FeC4O4·2H2O (R-3) by r2SCAN+U+rVV10 -> rms displacement of O along c at 298 K 0.147 angstrom, O RMS displacement ⊥ c at 298 K 0.157 angstrom
CdBe2Se3 (Fdd2) by r2SCAN meta-GGA -> √⟨u_a²⟩ of Se at 298 K 0.089 angstrom, root-mean-square displacement of selenium atoms along b at 298 K 0.087 angstrom, rms displacement of Se along c at 298 K 0.090 angstrom
BaZnAsF (P4/nmm) by r2SCAN meta-GGA -> rms displacement of Ba along c at 298 K 0.101 angstrom, Ba RMS displacement ⊥ c at 298 K 0.092 angstrom, rms displacement of Zn along c at 298 K 0.113 angstrom, Zn RMS displacement ⊥ c at 298 K 0.108 angstrom, rms displacement of As along c at 298 K 0.097 angstrom, As RMS displacement ⊥ c at 298 K 0.092 angstrom
CuNiAuO4 (Imma) by r2SCAN+U -> √⟨u_a²⟩ of Au at 298 K 0.064 angstrom, root-mean-square displacement of gold atoms along b at 298 K 0.058 angstrom, rms displacement of Au along c at 298 K 0.062 angstrom, √⟨u_a²⟩ of O at 298 K 0.083 angstrom, root-mean-square displacement of oxygen atoms along b at 298 K 0.085 angstrom, rms displacement of O along c at 298 K 0.080 angstrom
SnSiP3 (Pnma) by r2SCAN meta-GGA -> √⟨u_a²⟩ of Sn at 298 K 0.100 angstrom, root-mean-square displacement of tin atoms along b at 298 K 0.105 angstrom, rms displacement of Sn along c at 298 K 0.113 angstrom, √⟨u_a²⟩ of Si at 298 K 0.091 angstrom, root-mean-square displacement of silicon atoms along b at 298 K 0.076 angstrom, rms displacement of Si along c at 298 K 0.094 angstrom
CaH4C4O6 (C2221) by r2SCAN meta-GGA -> √⟨u_a²⟩ of C at 298 K 0.102 angstrom, root-mean-square displacement of carbon atoms along b at 298 K 0.083 angstrom, rms displacement of C along c at 298 K 0.111 angstrom, √⟨u_a²⟩ of O at 298 K 0.114 angstrom, root-mean-square displacement of oxygen atoms along b at 298 K 0.092 angstrom, rms displacement of O along c at 298 K 0.154 angstrom
Y2Cu2O5 (Pnma) by r2SCAN meta-GGA -> √⟨u_a²⟩ of O at 298 K 0.082 angstrom, root-mean-square displacement of oxygen atoms along b at 298 K 0.076 angstrom, rms displacement of O along c at 298 K 0.083 angstrom
K2CaZrSe4 (P2/m) by r2SCAN+rVV10 -> √⟨u_a²⟩ of K at 298 K 0.133 angstrom, root-mean-square displacement of potassium atoms along b at 298 K 0.129 angstrom, rms displacement of K along c at 298 K 0.121 angstrom, √⟨u_a²⟩ of Ca at 298 K 0.094 angstrom, root-mean-square displacement of calcium atoms along b at 298 K 0.096 angstrom, rms displacement of Ca along c at 298 K 0.106 angstrom
Ba4Cu2O7 (P21/c) by r2SCAN meta-GGA -> √⟨u_a²⟩ of O at 298 K 0.090 angstrom, root-mean-square displacement of oxygen atoms along b at 298 K 0.098 angstrom, rms displacement of O along c at 298 K 0.098 angstrom
CrRh2Te4 (C2/m) by r2SCAN meta-GGA -> √⟨u_a²⟩ of Cr at 298 K 0.088 angstrom, root-mean-square displacement of chromium atoms along b at 298 K 0.097 angstrom, rms displacement of Cr along c at 298 K 0.100 angstrom, √⟨u_a²⟩ of Rh at 298 K 0.089 angstrom, root-mean-square displacement of rhodium atoms along b at 298 K 0.079 angstrom, rms displacement of Rh along c at 298 K 0.076 angstrom
Y3CuGeSe7 (P63) by r2SCAN meta-GGA -> rms displacement of Se along c at 298 K 0.103 angstrom, Se RMS displacement ⊥ c at 298 K 0.093 angstrom
ZnMnWO6 (P42nm) by r2SCAN+U -> rms displacement of Zn along c at 298 K 0.063 angstrom, Zn RMS displacement ⊥ c at 298 K 0.084 angstrom, rms displacement of Mn along c at 298 K 0.052 angstrom, Mn RMS displacement ⊥ c at 298 K 0.058 angstrom, rms displacement of W along c at 298 K 0.051 angstrom, W RMS displacement ⊥ c at 298 K 0.055 angstrom
SrInF5 (C2/c) by r2SCAN meta-GGA -> √⟨u_a²⟩ of F at 298 K 0.098 angstrom, root-mean-square displacement of fluorine atoms along b at 298 K 0.101 angstrom, rms displacement of F along c at 298 K 0.107 angstrom
KBS2O8 (P4/ncc) by r2SCAN meta-GGA -> rms displacement of K along c at 298 K 0.118 angstrom, K RMS displacement ⊥ c at 298 K 0.146 angstrom, rms displacement of B along c at 298 K 0.084 angstrom, B RMS displacement ⊥ c at 298 K 0.107 angstrom, rms displacement of S along c at 298 K 0.094 angstrom, S RMS displacement ⊥ c at 298 K 0.097 angstrom
Ga2(HPO3)3 (P63/m) by r2SCAN meta-GGA -> rms displacement of Ga along c at 298 K 0.070 angstrom, Ga RMS displacement ⊥ c at 298 K 0.104 angstrom, rms displacement of H along c at 298 K 0.174 angstrom, H RMS displacement ⊥ c at 298 K 0.158 angstrom, rms displacement of P along c at 298 K 0.080 angstrom, P RMS displacement ⊥ c at 298 K 0.090 angstrom
CoMn4O8 (C2/m) by r2SCAN+U -> √⟨u_a²⟩ of O at 298 K 0.071 angstrom, root-mean-square displacement of oxygen atoms along b at 298 K 0.069 angstrom, rms displacement of O along c at 298 K 0.078 angstrom